[PBEsol on HSE06 geometries] diamond cubic Si [Fd-3m], Ni on Si's site, charge -1, spin 1/2, about Cs symmetry, nucleus: Si with 4 Si at 2.35 to 2.36 Å, 3.85 Å from the atom with the most spin, mean of 2 alike (remark: not the lowest state that a search found; the ground state is unsure): N↑ − N↓ in the atom's Voronoi cell = 0.037 electrons